Formula, Symmetry, Method, Result
monoclinic Ga2SSeTe, Pm, N12-SX, computed minimum direct band gap 1.157 eV
cubic CdFe4Ta, F-43m, r2SCAN meta-GGA, magnetic moment 1.31 Bohr magnetons per atom